First-principles data

PBE gives BaSrTa2O6 in P4/mmm (+1.6% uniaxial strain along [100]) (remark: doubtful: the k-mesh, or the interpolation on it, may be too coarse) a density of states at the Fermi level of 0.244 states/eV per atom.

LAK predicts that HfZrN in Cmmm, no. 65 (under 8 GPa pressure) has a density of states at the Fermi level of 0.387 states/eV per atom.

LDA (VWN) predicts that Mn2GaAlGe2 in P4mm, no. 99 has a density of states at the Fermi level of 0.803 states/eV per atom, a spin polarisation near the Fermi level of -74.18 % and a largest spin moment on one atom of 1.662 μB.

PBE predicts that TiCoCu2 in P4mm, no. 99 (under 6 GPa pressure) has a density of states at the Fermi level of 0.450 states/eV per atom.

LDA gives 1T-IrTe2 a density of states at the Fermi level of 0.570 states/eV per atom and a mean Fermi velocity of 6.050 10⁵ m/s.

rSCAN gives HfCl3 in P-31m, no. 162 a density of states at the Fermi level of 0.743 states/eV per atom.

r2SCAN gives CoB in Cmcm, no. 63 a density of states at the Fermi level of 0.312 states/eV per atom and a mean Fermi velocity of 3.362 10⁵ m/s.

PBEsol+D3(BJ) gives Al3NSb2 in P3m1, no. 156 (-3.6% biaxial strain parallel to (0001)) (remark: doubtful) a density of states at the Fermi level of 0.418 states/eV per atom.

PBEsol predicts that KTiZr2O6 in P4/mmm, no. 123 has a density of states at the Fermi level of 0.220 states/eV per atom, a spin polarisation near the Fermi level of 100 % and a largest spin moment on one atom of 1.011 μB.

r2SCAN predicts that zincblende SnGe has a density of states at the Fermi level of 0.003 states/eV per atom.

PBEsol gives A15 V3Ga (under 8 GPa pressure) a density of states at the Fermi level of 2.022 states/eV per atom.

PBE predicts that Au4PbSnP4 in Amm2, no. 38 (-2.25% biaxial strain parallel to (001)) (remark: doubtful) has a density of states at the Fermi level of 0.330 states/eV per atom.

r2SCAN predicts that rocksalt ScP has a density of states at the Fermi level of 0.105 states/eV per atom, a shear modulus (Hill average) of 70.33 GPa, a Young's modulus (Hill average) of 171.8 GPa, an elastic constant C11 of 228.3 GPa, an elastic constant C12 of 39.76 GPa and an elastic constant C44 of 57.72 GPa.

LDA predicts that Cu5NiSn2 in Amm2 has a density of states at the Fermi level of 0.384 states/eV per atom.

PBEsol predicts that Ge2ZnH6 in I4/mmm, no. 139 has a density of states at the Fermi level of 0.126 states/eV per atom.

PBE predicts that Sn2Si3Ge4C in P3m1 (at 8 GPa) (remark: doubtful: the k-mesh, or the interpolation on it, may be too coarse) has a density of states at the Fermi level of 0.262 states/eV per atom.

r2SCAN predicts that Al2PAs in R-3m has a density of states at the Fermi level of 0.288 states/eV per atom.

PBEsol gives Sr2TiNbSe6 in P-3m1 (on the lattice of Ba2TiNbSe6) a density of states at the Fermi level of 0.154 states/eV per atom.

r2SCAN predicts that Ta5Nb in P2/m, no. 10 (+2.4% [001] uniaxial strain) has a density of states at the Fermi level of 1.254 states/eV per atom, an energy relative to the unstrained cell of 5.457 meV/atom and a uniaxial stress, positive in tension of 4.071 GPa.

r2SCAN predicts that VRuO4 in Cmmm (+2.4% uniaxial strain along [001]) has a density of states at the Fermi level of 0.684 states/eV per atom.

PBE predicts that PtNiGeSi in P21, no. 4 (+2% biaxial strain parallel to (100)) has a density of states at the Fermi level of 0.440 states/eV per atom.

LDA gives Al2Ga2N3As in Cm, no. 8 a density of states at the Fermi level of 0.064 states/eV per atom.

PBE+D3(BJ) predicts that InS in P63/mmc, no. 194 (NiAs-type before relaxation) has a density of states at the Fermi level of 0.315 states/eV per atom, a mean Fermi velocity of 7.343 10⁵ m/s and an energy relative to the P63/mmc structure of 104.2 meV/atom.

PBE predicts that Cu has a density of states at the Fermi level of 0.307 states/eV per atom, a mean Fermi velocity of 10.91 10⁵ m/s, a shear modulus (Hill average) of 50.21 GPa, a Young's modulus (Hill average) of 134.3 GPa, an elastic constant C11 of 172.8 GPa and an elastic constant C12 of 120.6 GPa. In experiments on it, the shear modulus is 48 GPa (polycrystal, 293 K), the Young's modulus is 129.8 GPa (isotropic), the C11 is 168.4 GPa (single crystal, 300 K, adiabatic) and the C12 is 121.4 GPa (fcc).